First-principles data

| compound | symmetry | theory | net magnetic moment μ [μB/atom] |
|---|---|---|---|
| NaNi3O6Br | P1 | r2SCAN+rVV10 | 0.00 |
| CaMgAl | Cmcm | r2SCAN | 0.00 |